rev-vdW-DF2 run on the reaction Mo(HCl)(NH)Cl2* → Mo(NH)Cl2* + HCl* on Mo/N-terminated β-Mo2N(001) finished: stretched Mo-Cl bond length in the TS geometry (bond breaking) = 3.48 Å, ν_imag of the transition state (magnitude, slab frozen) = 44 cm-1, total net Bader charge of the adsorbed species in the TS geometry = -1.08 e, zero-point energy correction to the forward activation energy = -0.05 eV
rev-vdW-DF2 run on the reaction MoCl5* → MoCl4* + Cl* on Si-terminated tetragonal MoSi2(112) finished: stretched Mo-Cl bond length in the TS geometry (bond breaking) = 3.25 Å, ν_imag of the transition state (magnitude, slab frozen) = 49 cm-1, total net Bader charge of the adsorbed species in the TS geometry = -1.87 e, zero-point energy correction to the forward activation energy = -0.01 eV
rev-vdW-DF2 run on the reaction MoCl2* → MoCl* + Cl* on Mo(110) finished: stretched Mo-Cl bond length in the TS geometry (bond breaking) = 2.88 Å, ν_imag of the transition state (magnitude, slab frozen) = 79 cm-1, total net Bader charge of the adsorbed species in the TS geometry = -0.88 e, zero-point energy correction to the forward activation energy = -0.02 eV